Simulation summary

formula & space group & method & remark & energy of formation [eV/atom] \\
\hline
Mn$_2$NiZnC & P4/mmm & SCAN & doubtful & -0.08 \\
Mn$_2$FeGa & F-43m & RPA@PBEsol & doubtful: it includes the strain energy of another functional's geometry & -0.14 \\